crystal & symmetry & method & mean atomic volume [Å^3/atom] \\
\hline
ordered Ga0.5Al0.5As & P3m1, trigonal & PBE+D3(BJ) & 22.8 \\